Calculated properties

With perturbation theory (r2SCAN), we obtain for Sb2Te3 [C2/m] an ε∞ (AMSET input) of 27.8.
With perturbation theory (r2SCAN), we obtain for orthorhombic InHgAgSe3 [C222_1] (temperature: 600, bands: hse06, carriers: electrons, doping: 19) an ε∞ (AMSET input) of 7.9.
Calculations on wurtzite GaP [P63mc] (temperature: 900, bands: hse06, carriers: electrons, doping: 19) with perturbation theory (r2SCAN) yield an ε∞ (AMSET input) of 9.2.
With perturbation theory (r2SCAN), we obtain for orthorhombic NbRbSe3 [P2_12_12_1] (temperature: 600, bands: hse06, carriers: electrons, doping: 19) an ε∞ (AMSET input) of 9.1.
Calculations on orthorhombic UBiBaCsO7 [Imma] (temperature: 900, bands: hse06, carriers: electrons, doping: 19) with perturbation theory (r2SCAN) yield an ε∞ (AMSET input) of 4.7.
Calculations on CuCdAuSiTe4 [Pc] with perturbation theory (r2SCAN) yield an ε∞ (AMSET input) of 11.2.
Calculations on WTe2 [P63/mmc] (temperature: 600, bands: hse06, carriers: holes, doping: 19) with perturbation theory (r2SCAN) yield an ε∞ (AMSET input) of 14.4.
Calculations on CuAu2TaTe4 [P-42c] with perturbation theory (r2SCAN) yield an ε∞ (AMSET input) of 9.0.
With perturbation theory (r2SCAN), we obtain for rhombohedral Ta2Au3Cu3Te8 [R3m] (temperature: 600, bands: hse06, carriers: electrons, doping: 19) an ε∞ (AMSET input) of 8.9.
With perturbation theory (r2SCAN), we obtain for monoclinic ScYTe2Se2 [P2_1/c] (temperature: 600, bands: hse06, carriers: electrons, doping: 19) an ε∞ (AMSET input) of 16.8.
Calculations on orthorhombic PdSeS [Pca2_1] (temperature: 900, bands: hse06, carriers: electrons, doping: 19) with perturbation theory (r2SCAN) yield an ε∞ (AMSET input) of 13.7.
With perturbation theory (r2SCAN), we obtain for tetragonal SnInAuTe4 [I-4] (temperature: 900, bands: hse06, carriers: electrons, doping: 19) an ε∞ (AMSET input) of 12.9.
With perturbation theory (r2SCAN), we obtain for CsNa2Sn3Sb3 [P3m1] (temperature: 600, bands: hse06, carriers: electrons, doping: 19) an ε∞ (AMSET input) of 11.2.
With perturbation theory (r2SCAN), we obtain for monoclinic Tl2SiTe3 [P2_1/c] (temperature: 600, bands: hse06, carriers: electrons, doping: 19) an ε∞ (AMSET input) of 12.1.
Calculations on B20 RuSi with perturbation theory (r2SCAN) yield an ε∞ (AMSET input) of 34.2.
With perturbation theory (r2SCAN+U), we obtain for BaCu2O2 [I41/amd] (temperature: 900, bands: hse06, carriers: electrons, doping: 19) an ε∞ (AMSET input) of 5.0.
Calculations on CuNbMoTe4 [Pbcm] (temperature: 600, bands: hse06, carriers: holes, doping: 19) with perturbation theory (r2SCAN) yield an ε∞ (AMSET input) of 17.4.
With perturbation theory (r2SCAN), we obtain for trigonal ZnCuLuAsP [P3m1] (temperature: 900, bands: hse06, carriers: electrons, doping: 19) an ε∞ (AMSET input) of 15.6.
Calculations on orthorhombic TaCu2RbTe4 [Ama2] (temperature: 300, bands: hse06, carriers: electrons, doping: 19) with perturbation theory (r2SCAN) yield an ε∞ (AMSET input) of 6.9.
With perturbation theory (r2SCAN), we obtain for tetragonal AuZnAgSiTe4 [I-4] (temperature: 300, bands: hse06, carriers: electrons, doping: 19) an ε∞ (AMSET input) of 11.6.
Calculations on tetragonal AgLaSe2 [P-42_1m] with perturbation theory (r2SCAN) yield an ε∞ (AMSET input) of 7.3.
With perturbation theory (r2SCAN), we obtain for trigonal SnCu2BaTe2Se2 [P3_121] (temperature: 600, bands: hse06, carriers: electrons, doping: 19) an ε∞ (AMSET input) of 10.9.
Calculations on triclinic AgCuP4 [P-1] (temperature: 600, bands: hse06, carriers: holes, doping: 19) with perturbation theory (r2SCAN) yield an ε∞ (AMSET input) of 13.7.
Calculations on KMo2O4 [P-1] (temperature: 900, bands: hse06, carriers: electrons, doping: 19) with perturbation theory (r2SCAN) yield an ε∞ (AMSET input) of 6.8.